First-principles data

Formula & Space group & Case & Theory & Remark & DOS near E_F (about ±0.4 eV) [states/eV per atom] \\
\hline
layered perovskite SRO214 & - & Y-on-Sr substitution, 1 of 10 replaced & HSEsol & doubtful: this method may have relaxed the cell to another structure than the given one & 0.311 \\
monoclinic Ti₄Ge₂SnPb & P2/m, monoclinic & - & BEEF-vdW & - & 0.700 \\